First-principles data

crystal, symmetry, case, method, result
orthorhombic Cu2La2O5, "Cmcm, #63", -, r2SCAN+U+rVV10, density 6.86 g/cm³; energy above competing phases 72 meV/atom
Nb2Al, P42/mnm, -, r2SCAN, bulk modulus 167 GPa
monoclinic AlY2SiO5N, "C2, #5", -, "an estimate of Ce³⁺'s light (r2SCAN+U ΔSCF and a learned potential's force constants, scaled to measurement)", estimated energy of Ce³⁺'s 5d-4f emission 3.18 eV
cubic Pb4CuPd3Zr4, "P-43m, #215", -, r2SCAN, density 9.95 g/cm³; energy above competing phases 41 meV/atom; cohesive energy 4.68 eV/atom; states at Fermi level 0.34 per eV per atom
Ba4CaMgH12, P-3m1, (10-13) surface, r2SCAN, surface energy 0.47 J/m2
In7AlP8, F-43m, (110) surface, r2SCAN+rVV10, surface energy 0.87 J/m2
orthorhombic LuAsO4, "Cmcm, #63", -, r2SCAN, magnetic moment 0.00 μB/atom
cubic V7Te, "Fd-3m, #227", -, r2SCAN, density 7.16 g/cm³; energy above competing phases 105 meV/atom; cohesive energy 4.42 eV/atom; states at Fermi level 0.85 per eV per atom